| Formula | System | Method | Remark | Result |
|---|---|---|---|---|
| substrate-free Hf0.5Zr0.5O2 film with a thickness of 8 cation layers, cut parallel to the (101) plane of the polar Pca21 crystal | clean slab, biaxial strain of +3%, polar axis along c, alternating Hf/Zr layers | r2SCAN+rVV10 | not checked against measurements; it may have no barrier to the lower form; only metastable; the k-mesh can miss a band edge | IE (positive polar face) 5.30 eV; E_vac − E_VBM at the negative polar surface 6.37 eV; depth of the conduction band minimum below the vacuum level of the positive polar face 1.85 eV; EA (negative polar face) 2.93 eV; calculated band-gap energy (counting any surface states) 3.44 eV |
| substrate-free HfO2 film 8 cation layers thick, cut parallel to the (011) plane of the monoclinic P21/c crystal | replacement of 3 O by 2 N at an areal density of 1 per 37 Å² on each face | one-shot HSE06 on r2SCAN+rVV10 orbitals and geometries | this method missed its lab check; the k-mesh can miss a band edge | IE from the bulk valence band edge (two-face mean) 6.69 eV |
| freestanding (010) film of orthorhombic TiO2 (brookite, space group Pbca) with a thickness of 3 cation layers | indices based on a 9.2 × 5.4 × 5.1 Å unit cell, bare surfaces | one-shot HSE06 on r2SCAN+rVV10 orbitals and geometries | this method missed its lab check; the k-mesh can miss a band edge | IE from the bulk valence band edge (two-face mean) 8.01 eV |
| substrate-free ZrO2 film with a thickness of 8 cation layers, cut parallel to the (100) plane of the polar Pca21 crystal | polar axis along c, in-plane lattice parameters relaxed, areas refer to the as-cut cell, clean surfaces | one-shot HSE06 on r2SCAN+rVV10 orbitals and geometries | not checked against measurements; the film left that phase as it relaxed, and what it became depends on the search; the k-mesh can miss a band edge | ionisation potential averaged over the two faces 9.03 eV; EA (average of both surfaces) 3.41 eV; calculated band-gap energy (counting any surface states) 5.63 eV |